1. α-cristobalite SiO₂(101) surface with 4.9 single silanols/nm², etch step (*O)HfF3 + HF(g) + H2O(g) → *OH + HfF4(g) + H2O(g) (HF breaking the last Hf-O back bond, with H2O as the proton's relay; once the site has reacted with 2 HF; Hf in place of the reacting Si atom; the site also has a dative bond to *OH), cell area 1.63 nm²: rev-vdW-DF2//r²SCAN+rVV10 (remark: not checked against measurements; a lower adsorbed state, with the proton already passed, may exist; the reference surface relaxed to a lower form) energy of co-adsorption of both molecules prior to reaction (exothermic negative) -1.36 eV